DFT results

At the DFT (r2SCAN) level, SrCuZn2 (Cmcm) shows a net spin moment of 0.00 μ_B/atom. According to DFT (PBEsol), TiBeGe (P63/mmc) has a net spin moment of 0.00 μ_B/atom. At the r2SCAN+U level, Be₁₉CrO₂₀ (P3̄m1, no. 164) shows a net spin moment of 0.00 μ_B/atom. At the r2SCAN+rVV10 level, V₇SbO₂₀ (P1, no. 1) shows a net spin moment of 0.00 μ_B/atom. At the DFT (r2SCAN) level, W3SiC (Cmcm) shows a net spin moment of 0.00 μ_B/atom. According to DFT (r2SCAN), Cu4SiPS4 (I-4) has a net spin moment of 0.00 μ_B/atom. According to r2SCAN+U, NaCuPt₂O₆ (Cmmm, no. 65) (remark: the magnetic order is undecided) has a net spin moment of 0.18 μ_B/atom. According to r2SCAN+U, MnPdPt₂O₆ (P2/m, no. 10) has a net spin moment of 0.00 μ_B/atom. According to r2SCAN+D4, ZnCN₂ (R3̄m, no. 166) has a net spin moment of 0.00 μ_B/atom. At the r2SCAN+U level, Na4NiO3 (C2/m) shows a net spin moment of 0.00 μ_B/atom. At the r2SCAN+U level, Mg₉Ni₈O₁₈ (P321, no. 150) (remark: the magnetic order is undecided) shows a net spin moment of 0.00 μ_B/atom. According to DFT (r2SCAN), fluorite-type NbH₂ (Fm3̄m, no. 225) has a net spin moment of 0.00 μ_B/atom.